DFT results

Task: estimate the PBEsol ΔSCF on r2SCAN+rVV10 geometries result for a surface Zn atom (bonded to 2 F and O, and to Cl of the adsorbate; 1.3 Å below the adsorbate-free surface's top heavy atom) beside reacted BCl3 (split into BCl2 (on O) and Cl (on Zn)) on fluorinated wurtzite ZnO(10-10), with 11.9 F per nm² (coverage 0.75 per nm²) (remark: its lab check passed, but had no case like this; the surface is metastable, as it has a lower form; other products may be lower).
Answer: core-level Zn 2p3/2 binding-energy shift (relative to the substrate's own line) 0.58 eV